Simulation summary

compound	space group	system	functional	remark	equilibrium activation energy Q for diffusion via Nb vacancies in the Nb-rich limit, measured from its lowest-energy site [eV]	equilibrium activation energy Q for diffusion via Nb vacancies in the Si-rich limit, measured from its lowest-energy site [eV]
hexagonal NbSi2 (niobium disilicide)	P6_222	solute Os atoms, rich limits set by the pure elements or spontaneous vacancies, ignoring other compounds	RPBE on r²SCAN geometries	the same calculation in r2SCAN missed its lab check; this route is in doubt	8.13	6.55